Computed values

hybrid DFT (HSE06) gives CsCl-type barium telluride a calculated widest gap near the Fermi level of 1.478 eV and a calculated gap between filled and empty levels of 1.478 eV.
SevenNet-l3i5 (machine-learned potential) predicts that the (010) surface plane of cadmium zinc sulfide Cd2Zn3S5 in Cm, No. 8 (film thickness 7.8 Å) has a surface energy of 0.37 J/m².
SevenNet-0 (machine-learned potential) gives TaMo5W3 in Imm2 a bulk modulus of 257 GPa.
DFT (r2SCAN) predicts that intermetallic MoRu4Co in P-6m2, No. 187 has a lattice constant a of 2.707 Å, a lattice constant c of 12.75 Å, a density of 11.48 g/cm³, a mean distance to the nearest neighbour of 2.606 Å and a shortest distance between two atoms of 2.559 Å.